First-principles data

Crystal	Symmetry	Case	Functional	Remark	Result	expt.
FeF3	P63/mmc	-	r2SCAN+U	-	highest magnetic moment on any atom 4.06 Bohr magnetons; μ0M 0.00 T; lowest energy among non-FM spin configurations, referenced to FM -182 meV per magnetic atom	FeF3 (R-3c): saturation magnetisation 0.004 T (300 K, weak ferromagnetic moment); FeF3 (pyrochlore, Fd-3m): ordered moment 3.32 μB (for Fe, neutron diffraction)
Cr1 F1 Se3 Zr1	C2/m	-	r2SCAN+rVV10	-	calculated VBM–CBM gap 0.55 eV	-
Ba1 In2 Te4	Cccm	-	hybrid DFT (HSE06)	-	calculated VBM–CBM gap 1.65 eV	-
Mn1 N1 Nb1	P4/nmm	-	DFT-PBEsol	-	density 8.32 g/cm^3; decomposition energy (negative if stable) 92 meV per atom; density of states at the Fermi energy 0.77 per eV per atom	-
O5 Sn1 Sr4	P2₁/m	-	DFT (r2SCAN)	-	net magnetization 0.00 Bohr magnetons per atom	-
Fe2 Lu3 Ni1 O9	Cc	-	r2SCAN+U	-	shear modulus of elasticity 69 GPa; modulus of elasticity 182 GPa	-
CoAl3O6	R32	-	DFT (r2SCAN)	-	shear modulus of elasticity 165 GPa; modulus of elasticity 408 GPa	-
Al6 O35 Sm6 Sr9 Tc4	Immm	-	DFT (r2SCAN)	4f moments left out	highest magnetic moment on any atom 1.38 Bohr magnetons; μ0M 0.00 T; lowest energy among non-FM spin configurations, referenced to FM -390 meV per magnetic atom	-
AcAs	Fm-3m	-	r2SCAN+rVV10	-	bulk modulus B 66 GPa	-
Cr2 Cu1 Mn2 S8 V1	Imm2	-	DFT (r2SCAN)	-	volume per atom 17.9 Å³/atom	-
CuFeRh2O5	P-6m2	-	r2SCAN+U+rVV10	-	net magnetisation per magnetic atom with non-collinear spins allowed 0.00 Bohr magnetons	-
Au2 O6 Sb1 Ta1	C2/m	(110) facet	DFT (r2SCAN)	-	ionization potential (IP) 5.73 eV	-
F8 Hf1 Si1	Pnma	-	r2SCAN+rVV10	-	E_form -3.69 eV/atom	-
Ge1 Nb6 V1	Pm3̄	(201) facet	DFT (r2SCAN)	-	surface energy γ 2.37 J m-2	-
B1 Hf1 O5 Rh1	Pc	-	DFT (r2SCAN)	-	density 7.93 g/cm^3; decomposition energy (negative if stable) 34 meV per atom; cohesive energy (E_coh) 6.51 eV/atom	-
Fe6 Ga1 Sn2 Ta3	Immm	-	DFT (r2SCAN)	-	highest magnetic moment on any atom 1.95 Bohr magnetons; μ0M 0.00 T; modulus of the electron spin polarization P(EF) 0.00 %; lowest energy among non-FM spin configurations, referenced to FM -187 meV per magnetic atom	-
GdSI	Pmmn	-	DFT-PBEsol	-	magnetic polarization (J = μ_0M) from PBEsol 0.00 T	-
Ag1 Cr1 Ir2	P4/mmm	-	DFT (r2SCAN)	-	net magnetization 0.20 Bohr magnetons per atom	-
CoNi2Zn	I4/mmm	double counting: fixed, kelvin: 600	PBEsol+DMFT at 600 K with a fixed double counting	-	minimum of the magnetic-ion character at the VBM and at the CBM (DMFT, 0 if gapless or if the gap is set by a wide band) 0.00 %; DMFT average long-lived local moment per Co atom 1.20 Bohr magnetons	-
Cu7 Lu1 O12	Im3̄	-	DFT (r2SCAN)	-	shear modulus of elasticity 98 GPa; modulus of elasticity 255 GPa	-
Co2 Ge1 O6 Sr1	I4mm	-	r2SCAN+U	-	net magnetization 0.00 Bohr magnetons per atom	-
Ga3 O6 V1	Pbca	-	r2SCAN+U	-	E_form -2.23 eV/atom	-
Br7 Cs1 Mo2	I4₁/amd	-	r2SCAN+U+rVV10	-	transport spin polarization for the optimal current direction 0.00 %; maximum altermagnetic spin splitting 0.00 eV; average altermagnetic spin splitting 0.000 eV; energy of the lowest non-altermagnetic order relative to the lowest altermagnetic order -4.6 meV per magnetic atom	-
LuRu3B2	P6/mmm	(21-31) surface	DFT (r2SCAN)	-	surface energy γ 2.39 J m-2	-
Hf1 La1 O6 Sr1 Y1	P2₁	-	DFT (r2SCAN)	-	E_form -3.71 eV/atom	-
Co1 Ge2 Mn1	P6/mmm	-	DFT (r2SCAN)	-	highest magnetic moment on any atom 2.34 Bohr magnetons; μ0M 0.00 T; modulus of the electron spin polarization P(EF) 0.00 %; lowest energy among non-FM spin configurations, referenced to FM -14 meV per magnetic atom	-
Hf1 Mn3 Rh4	Im3̄m	(211) facet	DFT (r2SCAN)	-	surface energy γ 2.31 J m-2	-
Hf1 Mo1 O5	Pbcn	-	r2SCAN+rVV10	-	E_form -2.80 eV/atom	-
As4 Fe1 O1 Y4	Pc	-	r2SCAN+rVV10	-	E_form -1.83 eV/atom	-
Br4 K1 Tl1	P2₁2₁2₁	-	DD-r2SCANH with spin-orbit coupling	-	calculated VBM–CBM gap 3.43 eV	-
ordered In₀.₅Ga₁.₅Se₃	P3₁	-	r2SCAN+rVV10	-	E_form -0.68 eV/atom	-
In1 Li1 Po2	I4̄2d	-	r2SCAN+rVV10	-	net magnetization 0.00 Bohr magnetons per atom	-